DFT results

DFT-PBEsol run on hcp Cu (space group P63/mmc), Au substituting for Cu, 1 in 36 finished: lattice parameter a = 2.526 Å, c-axis lattice parameter = 4.179 Å, mean dopant–neighbour distance over the 12 closest atoms = 2.588 Å, volumetric strain based on volume per atom = 1.615 %
RPBE run on SiO₂ (space group Cc), (010) surface plane, 4.4 Å thick layer (remark: doubtful: it includes the strain energy of another functional's geometry) finished: surface energy = 0.5 J/m^2 [experiment: SiO2 (amorphous, fused silica): mean surface energy 0.3 J/m² (approximate, solid-vapour)]
DFT-PBEsol run on Ge4H, sheet finished: ionization potential (IP) = 4.2 eV
DFT-r2SCAN run on BiCuSeO (space group P4/nmm), (100) surface, 9.7 Å film finished: mean nearest-neighbour (NN) spacing = 2.297 Å, height difference between the highest and lowest nuclei in the film = 8.112 Å, shortest interatomic contact = 2.143 Å
SevenNet-l3i5 (machine-learned potential) run on ZnNa₂GeO₄ (space group C2/m) finished: bulk modulus B0 = 109 GPa
DFT-PBEsol run on PtBaSi₃ (space group I4mm), Co atom occupying a Pt lattice site, 1 of 5 replaced finished: D(E) averaged from about 0.4 eV below to about 0.4 eV above EF = 0.333 states/eV per atom
rVV10 run on SnNbS₃Se (space group Cm), ultrathin sheet, 1L finished: conduction band minimum below the vacuum level = 5.6 eV
PET-MAD-S 1.6 (machine-learned potential) run on CdPbS₂ (space group Pmn2₁), (100) surface plane, 7.7 Å thick layer finished: surface energy = 0.3 J/m^2
DFT-PBEsol run on ordered Hg₀.₅Zn₀.₅Te (space group P3m1), (112̄0) surface plane, 4.4 Å thick layer finished: ionization potential (IP) = 5.4 eV
PBE+D3(BJ) run on VNbSnS₆ (space group Cm), neutral S vacancy defect (next to 2 Nb and 1 Sn), 27-site supercell, all Δμ = 0 relative to the elemental phases finished: ΔEf = 1.8 eV
DFT-PBEsol run on ordered Hf₀.₅Zr₀.₅Al₃ (space group I4mm), (100) surface plane, 6.0 Å thick layer finished: mean nearest-neighbour (NN) spacing = 2.815 Å, height difference between the highest and lowest nuclei in the film = 4.192 Å, shortest interatomic contact = 2.778 Å
DFT-PBE run on SnTi₃ (space group Pm3̄m) finished: D(E) averaged from about 0.2 eV below to about 0.2 eV above EF = 1.419 states/eV per atom, ⟨vF⟩ = 1.840 10⁵ m/s
DFT-r2SCAN run on HfSnS4 (space group Imma), neutral S vacancy (next to 1 Hf and 2 Sn), 24-atom cell, from the pure elements finished: ΔEf = 1.6 eV
DFT-r2SCAN run on Ga₆Te₃Se₂S, ultrathin sheet (remark: doubtful) finished: ionization potential (IP) = 5.7 eV
DFT-r2SCAN run on CaKCO₃F (space group P6̄m2), (112̄0) surface plane, 10.3 Å thick layer finished: conduction band minimum below the vacuum level = 1.3 eV
DFT-r2SCAN run on Ag₄SrSb₂ (space group R3̄m), (101̄0) surface plane, 6.8 Å thick layer finished: mean nearest-neighbour (NN) spacing = 2.839 Å, height difference between the highest and lowest nuclei in the film = 6.183 Å, shortest interatomic contact = 2.710 Å
DFT-PBEsol run on YAlO3 (space group R-3c), (11-20) surface, 5.3 Å film (remark: doubtful: the cells may differ in a second way, such as a distortion that only some of them made, so their differences needn't come from the stated change) finished: ionization potential (IP) = 6.2 eV
DFT-PBEsol run on Hf2TiS6, neutral Hf vacancy in a sheet, 36-atom cell finished: workfunction = 6.5 eV
DFT-PBE run on rhombohedral BiAlO3 (space group R3c), Pb substituting for Al, 1 in 8 finished: total magnetization of the cell = 1 μB, maximum local spin moment = 0.238 μB
DFT-PBE run on ordered Hf₀.₅Zr₀.₅O₂ (space group P2₁/c), (001) surface plane, 5.4 Å thick layer finished: ionization potential (IP) = 6.7 eV
DFT-PBE run on In2Ga3AlP6 (space group C2) finished: cell volume per atom = 23 Å³/atom
DFT-PBE run on ordered In₀.₇₅Ga₀.₂₅N (space group Pm), neutral Ga vacancy defect, 32-site supercell, all Δμ = 0 relative to the elemental phases finished: ΔEf = 6.6 eV
MEAM (force field) run on rocksalt AlN, (110) surface plane, 15.7 Å thick layer finished: surface energy = 2.7 J/m^2
DFT-PBE run on GeSi5N8 (space group I-4), neutral Si vacancy (site 1 of 2), 28-atom cell finished: mean outward relaxation of the nearest neighbours around the defect = 0.124 Å, max. displacement of host atoms = 0.198 Å
DFT-PBE run on NiFe₄ (space group C2/m), (100) surface plane, 5.7 Å thick layer finished: total magnetic moment per atom = 2.4 μB per atom
DFT-PBEsol run on NiPtGeSi (space group Pmc2₁), (010) surface plane, 6.0 Å thick layer (remark: doubtful: it includes the strain energy of another functional's geometry) finished: surface energy = 2.1 J/m^2
DFT (LDA) run on C14 Laves phase NbFe2 (space group P63/mmc), (10-10) surface, 4.1 Å film finished: D(E) averaged from about 0.2 eV below to about 0.2 eV above EF = 1.524 states/eV per atom, spin polarisation in the vicinity of the Fermi level = -27.06 %, maximum local spin moment = 2.226 μB
WC run on Pb3Si2C3 (space group P3m1) (remark: doubtful: it includes the strain energy of another functional's geometry) finished: ΔHf = 0.5 eV atom⁻¹
DFT-PBEsol run on ordered Hg₀.₅Zn₀.₅Se (space group P3m1), (112̄0) surface plane, 6.2 Å thick layer finished: surface energy = 0.2 J/m^2
DFT-PBE run on Al₃In₂P₂As₃ (space group R3m) (remark: without LO-TO splitting) finished: highest phonon wavenumber at q = 0 (without LO–TO splitting) = 423 cm^-1
PET-MAD-S 1.6 (machine-learned potential) run on GaAl2Sb3 (space group P3m1), (11-20) surface, 8.7 Å film finished: surface energy = 0.6 J/m^2
PBE+D4 run on InSbTe₃ (space group R3m), ultrathin sheet, 1L (remark: doubtful) finished: ionization potential (IP) = 4.8 eV